crystal  space group  functional  E_f [eV atom⁻¹]
TiPd12Sb3  No. 123  r2SCAN meta-GGA  -0.43
Na3Ac2BiS6  No. 12  r²SCAN+rVV10  -1.70